DFT results

With DFT (r2SCAN), we obtain for Pb2CuWO6 (space group C2/m) (remark: doubtful) a conduction-band effective mass of 0.63 mₑ.